{"compound": "ordered Hf₀.₅Zr₀.₅O₂", "space_group": "Pc", "system": "strontium-titanium pair (Sr_Hf–Ti_Hf), ordered alloy, lowest-energy configuration for each charge state", "method": "DD-r²SCAN", "remark": "the pair may not be bound; its two charges lie on unlike sites or axes; not checked against measurements", "transition level above valence band (-3/-4) [eV]": 5.70, "pressure coefficient of the transition level's height above the valence band (-3/-4) [meV/GPa]": 32, "pressure coefficient of the transition level's depth below the conduction band (-3/-4) [meV/GPa]": -18}
{"compound": "Si₂CN₄", "space_group": "Aea2", "system": "carbon-site chromium (Cr_C)", "method": "HSE", "remark": "less sure for a partly filled d or f shell; a charge may not be stable; the host's gap may be too narrow; this method missed its lab check", "transition level above valence band (+2/+1) [eV]": 0.13, "transition level below conduction band (+2/+1) [eV]": 5.65}
{"compound": "zincblende GaP", "system": "phosphorus-site tin (Sn_P), spin-polarized, total moment 2 μB at charge state +1 and 1 μB at charge state 0", "method": "r²SCAN", "remark": "the spin is unsure; this method missed its lab check", "transition level above valence band (+1/0) [eV]": 0.09, "transition level below conduction band (+1/0) [eV]": 1.76, "lab value": "GaP (F-43m): defect level below the conduction band = 65.5 meV (for Sn, donor); GaP (zincblende, F-43m): defect level below the conduction band = 65 meV, or 0.065 eV (for Sn, donor)"}
{"compound": "rutile SnO2", "space_group": "P42/mnm", "system": "Hg on Sn's site, net spin 1 μB at charge -1 and 0 μB at charge -2", "method": "HSE", "transition level above valence band (-1/-2) [eV]": 2.16, "transition level below conduction band (-1/-2) [eV]": 0.70}
{"compound": "zircon-type HfSiO₄", "system": "hafnium-site cobalt (Co_Hf), spin-polarized, total moment 3 μB at charge state -2 and 2 μB at charge state -3", "method": "r²SCAN", "remark": "the host itself traps this carrier about as well; this method missed its lab check", "transition level above valence band (-2/-3) [eV]": 5.97, "transition level below conduction band (-2/-3) [eV]": 0.03}
{"compound": "luzonite Ga3AlAs4", "space_group": "P-43m", "system": "interstitial Pt, an ordered alloy", "method": "DD-RSH-CAM", "remark": "a lower state may be missing; spin-orbit coupling matters here, and is left out; less sure for a partly filled d or f shell; this method missed its lab check", "transition level above valence band (+1/0) [eV]": 0.24, "transition level below conduction band (+1/0) [eV]": 1.65}
{"compound": "Al_P in free-standing monolayer phosphorene", "method": "r²SCAN+rVV10", "remark": "such values missed their lab check", "transition level above valence band (0/-1) [eV]": 1.29, "transition level below conduction band (0/-1) [eV]": -0.26, "transition level relative to the vacuum level (0/-1) [eV]": -3.90}
{"compound": "zincblende GaAs", "system": "sulfur-vacancy pair (S_As–V_Ga), spin-polarized, total moment 2 μB at charge state 0 and 1 μB at charge state -1", "method": "r²SCAN", "remark": "the spin is unsure; depends on the cell's size; this method missed its lab check", "transition level above valence band (0/-1) [eV]": 0.05, "transition level below conduction band (0/-1) [eV]": 0.91}
{"compound": "Al8SbAs7", "space_group": "F-43m", "system": "Cl on Sb's site, an ordered alloy", "method": "r²SCAN with HSE06 band edges", "remark": "a charge may not be stable", "transition level above valence band (+2/+1) [eV]": 1.26, "transition level below conduction band (+2/+1) [eV]": 0.40, "transition level above valence band (+1/0) [eV]": 1.42, "transition level below conduction band (+1/0) [eV]": 0.23}
{"compound": "ordered In₀.₅Al₀.₅P", "space_group": "P-4m2", "system": "phosphorus-site iodine (I_P)", "method": "HSE", "transition level above valence band (+2/0) [eV]": 1.81, "transition level below conduction band (+2/0) [eV]": 0.46}
{"compound": "monoclinic ZrO₂", "system": "oxygen-site phosphorus (P_O), Wyckoff 4e, neighbour shell 3 × Zr + 1 × O, d_avg = 2.21 Å", "method": "DD-RSH-CAM", "remark": "an unsure finite-size correction; this method missed its lab check", "transition level above valence band (+7/+5) [eV]": 3.15, "transition level below conduction band (+7/+5) [eV]": 3.18}
{"compound": "vacancy of Mo beside O on Te's site in free-standing monolayer 2H-MoTe2", "method": "HSE", "remark": "such values missed their lab check", "transition level above valence band (0/-1) [eV]": 0.74, "transition level below conduction band (0/-1) [eV]": 0.83, "transition level relative to the vacuum level (0/-1) [eV]": -4.48}
{"compound": "wurtzite GaN", "space_group": "P6₃mc", "system": "cadmium-iron pair (Cd_Ga–Fe_Ga), ground-state structure at each charge state q", "method": "HSE", "remark": "the spin is unsure; its two charges lie on unlike sites or axes; not checked against measurements", "transition level above valence band (+1/0) [eV]": 0.07, "pressure coefficient of the transition level's height above the valence band (+1/0) [meV/GPa]": -2, "pressure coefficient of the transition level's depth below the conduction band (+1/0) [meV/GPa]": 40}
{"compound": "2H-AlN", "system": "carbon-hafnium pair (C_N–Hf_Al), ground-state structure at each charge state q", "method": "r²SCAN", "remark": "one charge would lose its carrier to a band; not checked against measurements", "transition level above valence band (0/-1) [eV]": 4.96, "pressure coefficient of the transition level's height above the valence band (0/-1) [meV/GPa]": 15, "pressure coefficient of the transition level's depth below the conduction band (0/-1) [meV/GPa]": 27}
{"compound": "MgO", "space_group": "Fm-3m", "system": "Al on Mg's site next to F on O's site, in its lowest form at each charge", "method": "r²SCAN", "remark": "the pair may not be bound; not checked against measurements", "transition level above valence band (+2/0) [eV]": 5.20, "pressure coefficient of the transition level's height above the valence band (+2/0) [meV/GPa]": 27, "pressure coefficient of the transition level's depth below the conduction band (+2/0) [meV/GPa]": 34}
{"compound": "hexagonal La2O3", "space_group": "P-3m1", "system": "Pt on La's site", "method": "r²SCAN with HSE06 band edges", "remark": "spin-orbit coupling matters here, and is left out; less sure for a partly filled d or f shell; r2SCAN misplaces the host's 4f levels; the host's gap may be too narrow", "transition level above valence band (+4/+2) [eV]": 0.77, "transition level below conduction band (+4/+2) [eV]": 4.51, "transition level above valence band (+2/+1) [eV]": 1.03, "transition level below conduction band (+2/+1) [eV]": 4.25, "transition level above valence band (+1/-1) [eV]": 1.82, "transition level below conduction band (+1/-1) [eV]": 3.47}
{"compound": "one excess Sn atom in amorphous Si-rich silicon nitride (SiN) hydrogenated to 13 at.% H", "system": "ground-state site in each structural model, averaged over models", "method": "DD-PBE0 on r²SCAN geometries", "remark": "not checked against measurements; the glass is a bond-switching model; a charge between them is left out, as it didn't stay on the guest", "transition level above valence band (+4/+2) [eV]": 0.06}
{"compound": "Mo interstitial in a-GeSe", "system": "ground-state site in each structural model, averaged over models", "method": "r²SCAN", "remark": "not checked against measurements; a learned potential made the glass; charge or spin leaves the guest in some cells; inside a band", "transition level above valence band (+5/+4) [eV]": -0.23, "transition level above valence band (+4/+3) [eV]": -0.16}
{"compound": "free-standing monolayer 2H-MoSe₂ with C replacing Se next to a vacancy of Se in the opposite Se plane", "method": "r²SCAN+rVV10 + SOC", "remark": "such values missed their lab check", "transition level above valence band (-1/-2) [eV]": 2.06, "transition level below conduction band (-1/-2) [eV]": -0.60, "transition level relative to the vacuum level (-1/-2) [eV]": -3.42}
{"compound": "stibnite Sb₂S₃", "system": "nitrogen interstitial (Nᵢ)", "method": "r²SCAN+rVV10 with HSE06 band edges", "remark": "a lower state may be missing; a charge may not be stable", "transition level above valence band (+4/+3) [eV]": 0.42, "transition level below conduction band (+4/+3) [eV]": 1.40}
{"compound": "cubic BAs", "system": "gold interstitial (Auᵢ)", "method": "r²SCAN with HSE06 band edges", "remark": "a lower state may be missing; spin-orbit coupling matters here, and is left out; less sure for a partly filled d or f shell; a charge may not be stable", "transition level above valence band (+1/0) [eV]": 1.33, "transition level below conduction band (+1/0) [eV]": 0.50}
{"compound": "an extra Ir atom in amorphous La2Si2O7", "system": "mean over cells' lowest sites", "method": "HSE06 on r²SCAN geometries", "remark": "not checked against measurements; a learned potential made the glass", "transition level above valence band (+3/+2) [eV]": 2.05, "transition level above valence band (+2/+1) [eV]": 2.61, "transition level above valence band (+1/0) [eV]": 3.50, "transition level above valence band (0/-1) [eV]": 3.84}
{"compound": "zircon-type ZrSiO₄", "system": "silicon-site rhenium (Re_Si)", "method": "r²SCAN with HSE06 band edges", "remark": "spin-orbit coupling matters here, and is left out; less sure for a partly filled d or f shell; an unsure finite-size correction; the carriers may be the host's own; a charge may not be stable; the host's gap may be too narrow", "transition level above valence band (-3/-5) [eV]": 5.83, "transition level below conduction band (-3/-5) [eV]": 0.62}
{"compound": "Si-I", "system": "zinc-hydrogen pair (Zn_Si–Hᵢ), ground-state structure at each charge state q", "method": "HSE", "transition level above valence band (0/-1) [eV]": 0.28, "pressure coefficient of the transition level's height above the valence band (0/-1) [meV/GPa]": -5, "pressure coefficient of the transition level's depth below the conduction band (0/-1) [meV/GPa]": -13}
{"compound": "beta-Ga₂O₃", "space_group": "C2/m", "system": "chlorine-zinc pair (Cl_O–Zn_Ga), ground-state structure at each charge state q", "method": "HSEsol", "remark": "not checked against measurements", "transition level above valence band (+2/+1) [eV]": 0.40, "pressure coefficient of the transition level's height above the valence band (+2/+1) [meV/GPa]": 7, "pressure coefficient of the transition level's depth below the conduction band (+2/+1) [meV/GPa]": 37}
{"compound": "alpha-quartz SiO₂", "system": "gallium-zirconium pair (Ga_Si–Zr_Si), total spin moment of 2 μB in the +1 charge state and 1 μB in the 0 charge state, with a metastable structure in the 0 charge state", "method": "DD-r²SCAN", "remark": "it has rearranged away from the named sites; the same atoms are lower as another defect", "transition level above valence band (+1/0) [eV]": 2.26, "transition level below conduction band (+1/0) [eV]": 8.32}
{"compound": "cubic Y₂O₃", "system": "yttrium-site scandium (Sc_Y), ground-state structure at each charge state q", "method": "HSE", "remark": "not checked against measurements", "transition level above valence band (+1/0) [eV]": 0.26, "pressure coefficient of the transition level's height above the valence band (+1/0) [meV/GPa]": -12, "pressure coefficient of the transition level's depth below the conduction band (+1/0) [meV/GPa]": 41}
{"compound": "Cl_ad on free-standing ML BiOCl", "method": "dielectric-dependent range-separated hybrid r²SCAN", "remark": "such values missed their lab check", "transition level above valence band (0/-1) [eV]": 1.92, "transition level below conduction band (0/-1) [eV]": 3.01, "transition level relative to the vacuum level (0/-1) [eV]": -6.89}
{"compound": "fluorite CeO₂", "system": "missing oxygen atom (V_O), spin-polarized, total moment 0 μB at charge state +2 and 1 μB at charge state +1", "method": "HISS", "remark": "this method missed its lab check", "transition level above valence band (+2/+1) [eV]": 3.01, "transition level below conduction band (+2/+1) [eV]": 1.27}
{"compound": "ordered Mg₀.₁₂₅Zn₀.₈₇₅Se", "space_group": "F-43m", "system": "zinc-site iron (Fe_Zn), site 24g of an ordered alloy, 4 Se neighbours, ⟨d⟩ = 2.46 Å", "method": "HSE", "remark": "less sure for a partly filled d or f shell; the host's gap may be too narrow; this method missed its lab check", "transition level above valence band (+1/0) [eV]": 0.35, "transition level below conduction band (+1/0) [eV]": 2.15}
{"compound": "ordered ZnSe₀.₂₅S₀.₇₅", "space_group": "P-43m", "system": "silicon interstitial (Siᵢ), atomically ordered alloy", "method": "r²SCAN with HSE06 band edges", "remark": "a lower state may be missing; an unsure finite-size correction; the host's gap may be too narrow; the guest may have taken a host atom's site", "transition level above valence band (+4/+2) [eV]": 1.00, "transition level below conduction band (+4/+2) [eV]": 2.04}
{"compound": "alpha-Al₂O₃", "system": "calcium-copper pair (Ca_Al–Cuᵢ), ground-state structure at each charge state q", "method": "DD-r²SCAN", "remark": "not checked against measurements", "transition level above valence band (+2/+1) [eV]": 2.05, "pressure coefficient of the transition level's height above the valence band (+2/+1) [meV/GPa]": -9, "pressure coefficient of the transition level's depth below the conduction band (+2/+1) [meV/GPa]": 59}